First-principles data

Formula  Case  Theory  Remark  Reverse Ea relative to isolated adsorbed products [eV]  Transition-state energy relative to that on the clean surface, both referenced to the gas phase [eV]
loss of one O atom from adsorbed MoO2Cl to the Mo(110) surface, leaving MoOCl* and O*, at an oxygen precoverage of 8.0 atoms per nm²  A = 1.12 nm²  r2SCAN+rVV10//rev-vdW-DF2  the same calculation in rev-vdW-DF2 missed its lab check on clean surfaces' barriers; the barrier may be too high, as the path starts above the reactants' lowest state; the saddle has no imaginary mode on a rigid slab; the layer rearranges into a higher form than its reference, and a lower one may exist  0.67  1.58